Calculated properties

At the B3PW91 level, InAl2P3 (space group P3m1) shows a calculated Eg^dir of 3.156 eV.